First-principles data

* substitutional Ti at a site 1.8 Å below the Ir(100) surface: BEEF-vdW on rescaled rev-vdW-DF2 geometries (remark: the same calculation in rev-vdW-DF2 missed its lab check on pure metals; the real surface reconstructs, unlike this one) Ti-for-Ir substitution energy vs. solid titanium and iridium -2.80 eV, segregation energy ΔE_seg referenced to a like site 3.8 Å beneath the surface (negative values favour this site) -0.47 eV
* Ru_Si defect 4.4 Å beneath the Co/Si-terminated (100) surface of CoSi: rev-vdW-DF2 (remark: this method missed its lab check on pure metals; the clean slab may be magnetic) Ru-for-Si substitution energy vs. solid ruthenium and silicon 2.69 eV
* Au_Ti substitutional defect in amorphous TiN, sample mean, one value per site: PBEsol on r2SCAN geometries (remark: not checked against measurements; a learned potential made the glass) ΔE_sub, reference: bulk Au, bulk Ti 4.37 eV
* substitutional Pt at the Mo site 5.0 Å below the Si-terminated (112) surface of tetragonal MoSi2: BEEF-vdW on rescaled rev-vdW-DF2 geometries (remark: the same calculation in rev-vdW-DF2 missed its lab check on pure metals) Pt-for-Mo substitution energy vs. solid platinum and molybdenum 1.43 eV
* Ni in place of one Rh atom in the top plane of the Rh(111) surface: r2SCAN+rVV10 on rescaled rev-vdW-DF2 geometries (remark: the same calculation in rev-vdW-DF2 missed its lab check on pure metals; the slab may have a lower magnetic state) E_sub (Ni replacing Rh, vs. solid Rh and FM solid Ni) 0.18 eV, segregation energy ΔE_seg referenced to a like site 4.3 Å beneath the surface (negative values favour this site) -0.18 eV
* substitutional Ge at a site 4.4 Å below the Mo(110) surface: RPBE on rescaled rev-vdW-DF2 geometries (remark: the same calculation in rev-vdW-DF2 missed its lab check on pure metals) Ge-for-Mo substitution energy vs. solid germanium and molybdenum 0.11 eV
* Ir_Co defect 3.8 Å beneath the Si-terminated (111) surface of CoSi2: BEEF-vdW on rescaled rev-vdW-DF2 geometries (remark: the same calculation in rev-vdW-DF2 missed its lab check on pure metals; the thin clean slab is slightly more stable with its upper planes slid) substitution energy of Ir for Co relative to solid Ir and ferromagnetic bulk Co 0.11 eV
* Ge_Ni defect 0.2 Å beneath the Al/Ni-terminated (110) surface of NiAl, structural relaxation displaces germanium from the site: r2SCAN+rVV10 on rescaled rev-vdW-DF2 geometries (remark: the same calculation in rev-vdW-DF2 missed its lab check on pure metals) substitution energy of Ge for Ni relative to solid Ge and ferromagnetic bulk Ni 0.52 eV, segregation energy ΔE_seg referenced to a like site 4.2 Å beneath the surface (negative values favour this site) -2.06 eV
* substitutional Ta at a site 0.7 Å below the Ru(10-10) surface: BEEF-vdW on rescaled rev-vdW-DF2 geometries (remark: the same calculation in rev-vdW-DF2 missed its lab check on pure metals) Ta-for-Ru substitution energy vs. solid tantalum and ruthenium -1.15 eV, segregation energy ΔE_seg referenced to a like site 4.6 Å beneath the surface (negative values favour this site) -0.36 eV
* one Co atom in Ta(110) (substitutional site, top surface layer): RPBE on rescaled rev-vdW-DF2 geometries (remark: the same calculation in rev-vdW-DF2 missed its lab check on pure metals; a lower magnetic state may have been missed) E_sub (Co replacing Ta, vs. solid Ta and FM solid Co) -0.30 eV
* substitutional Mg at a site 3.1 Å below the W(100) surface: r2SCAN+rVV10 on rescaled rev-vdW-DF2 geometries (remark: the same calculation in rev-vdW-DF2 missed its lab check on pure metals) Mg-for-W substitution energy vs. solid magnesium and tungsten 1.31 eV, segregation energy ΔE_seg referenced to a like site 4.6 Å beneath the surface (negative values favour this site) -0.46 eV
* N in place of one Si atom 4.9 Å below the Ni/Si-terminated NiSi(111) surface, axes b < a < c: BEEF-vdW on rescaled rev-vdW-DF2 geometries (remark: the same calculation in rev-vdW-DF2 missed its lab check on pure metals) ΔE for host + NH3(g) → host with N in place of one Si + 3/2 H2(g) + Si(s) 3.78 eV
* B_Ni defect 0.7 Å beneath the Si-terminated (111) surface of NiSi2: BEEF-vdW on rescaled rev-vdW-DF2 geometries (remark: the same calculation in rev-vdW-DF2 missed its lab check on pure metals) substitution energy of B for Ni (B referenced to gas-phase BH3 minus 3/2 H2, Ni to ferromagnetic bulk Ni) 1.76 eV, segregation energy ΔE_seg referenced to a like site 3.8 Å beneath the surface (negative values favour this site) -0.43 eV
* F in place of one Co atom 4.0 Å below the ferromagnetic Co(0001) surface: BEEF-vdW on rescaled rev-vdW-DF2 geometries (remark: the same calculation in rev-vdW-DF2 missed its lab check on pure metals) substitution energy with F referenced to HF(g) − ½ H2(g) and Co to ferromagnetic bulk Co 3.16 eV
* substitutional Cu at a site 1.9 Å below the Pd(100) surface: RPBE on rescaled rev-vdW-DF2 geometries (remark: the same calculation in rev-vdW-DF2 missed its lab check on pure metals) Cu-for-Pd substitution energy vs. solid copper and palladium -0.31 eV, segregation energy ΔE_seg referenced to a like site 3.9 Å beneath the surface (negative values favour this site) -0.03 eV
* single Ta-for-Ti substitution 4.7 Å under the terminating Si plane of C54 TiSi2(111), crystal axes a, b, c in order of increasing length: rev-vdW-DF2 (remark: this method missed its lab check on pure metals; the clean surface is partly reconstructed) Ta-for-Ti substitution energy vs. solid tantalum and titanium 0.32 eV